DFT results

Compound & Space group & Functional & 365 nm k value of the film & Refractive index n of the film at 365 nm \\
\hline
Ti2PdSe4 & C2/m & r²SCAN+rVV10, with independent particles & 2.15 & 2.45 \\
FeBiO4 & I4_1md & r²SCAN+U with the gap of HSE06, with independent particles & 0.60 & 2.77 \\
Ga3ZnY4 & Imm2 & r²SCAN, with independent particles & 1.59 & 2.32 \\
Co3Mg2O8 & P-1 & r²SCAN+U with the gap of HSE06, with independent particles & 0.73 & 3.17 \\
MnTi3 & Fm-3m & r²SCAN, with independent particles & 2.98 & 3.45 \\
MnYSi & P4/nmm & r²SCAN, with independent particles & 2.12 & 2.46 \\
Ag3Pd2Nd & Imm2 & r²SCAN, with independent particles & 2.25 & 1.82 \\
PuNi3-type Ni3Y & - & r²SCAN, with independent particles & 2.69 & 1.96 \\
Ni3TlO6 & Cmcm & r²SCAN with the gap of HSE06, with independent particles & 1.40 & 3.26 \\
Sc2SbTe & R-3m & r²SCAN, with independent particles & 1.78 & 2.85 \\
Co2Ge & Pnma & r²SCAN, with independent particles & 2.11 & 2.18 \\
TaFeMnMgO6 & R3 & r²SCAN+U with the gap of HSE06, with independent particles & 0.17 & 2.15 \\
La3Ba5Te8 & R-3m & r²SCAN+rVV10, with independent particles & 0.78 & 2.85 \\
Ti3Pd4 & I4/mmm & r²SCAN, with independent particles & 3.21 & 3.11 \\
RuBiO5 & P1 & r²SCAN+rVV10 with the gap of HSE06, with independent particles & 1.08 & 2.21 \\
BaSi & Cmcm & r²SCAN, with independent particles & 2.42 & 2.85 \\